Simulation summary

r2SCAN meta-GGA gives InGaN2 (P3m1) a lowest optical phonon at the zone centre (negative if imaginary) of 105.4 cm⁻¹.
HSE06 hybrid DFT predicts that ordered Ge$_{0.4}$Si$_{0.6}$ (#12) has a computed smallest direct gap of 1.434 eV.
PET-MAD-S 1.6+D3(BJ) (machine-learned potential) predicts that GeHfN$_{8}$Si$_{4}$ (#216) has a volume of 9 Å³ per atom.
DFT (PBEsol) predicts that PbTh (#141) has a density of states within about 0.2 eV of the Fermi level of 0.989 states/eV per atom and a mean Fermi velocity of 3.866 10⁵ m/s.
MACE-MPA-0 (machine-learned potential) predicts that Pb$_{7}$SiSn$_{2}$ (#160) has a lowest optical phonon at the zone centre (negative if imaginary) of 13.08 cm⁻¹.
DFT (PBEsol) gives BaO$_{6}$SrZr$_{2}$ (#225) an electron effective mass of 0.48 electron masses.
DFT (PBE) predicts that ordered Sn$_{0.5}$Ge$_{0.5}$ (#186) (+2.4% uniaxial strain along [0001], other dimensions held) has a density of states within about 0.2 eV of the Fermi level of 0.048 states/eV per atom.
DFT (PBEsol) predicts that CaIn (I4/mmm) has a lattice constant a of 7.251 Å, a lattice constant c of 8.309 Å, a density of 4.710 g/cm³ and a mean distance to the nearest neighbour of 3.246 Å.
HSE06@PBE gives Hf$_{3}$O$_{8}$Sn (#38) a computed band gap of 4.4 eV.
AM05 predicts that NbO$_{8}$Ta$_{2}$W (#12) (-2.4% biaxial strain in the (001) plane) has a density of states within about 0.4 eV of the Fermi level of 0.418 states/eV per atom.
DFT (PBE) gives S$_{3}$SnSr (#160) (at 1 GPa) a change in volume of -2.020 %.
PET-OMAD-S (machine-learned potential) gives CHfN$_{2}$Zr$_{2}$ (#156) a lowest optical phonon at the zone centre (negative if imaginary) of 123.9 cm⁻¹.
SevenNet-0 (machine-learned potential) gives Al$_{2}$LaO$_{6}$Y (#121) (remark: without LO-TO splitting) a highest zone-center phonon of 736 cm⁻¹.
Stillinger-Weber (force field) predicts that ordered CdS$_{0.5}$Se$_{0.5}$ (#156) has a volume of 26 Å³ per atom.
DFT (PBE) gives ZrNbCSi (R3m) a density of states within about 0.2 eV of the Fermi level of 0.688 states/eV per atom and a mean Fermi velocity of 3.440 10⁵ m/s.
optB88-vdW gives MoSnS4 (P-6m2) (remark: doubtful: the gap is so narrow that the bands may be crossed or inverted) a computed smallest direct gap of 1.093 eV.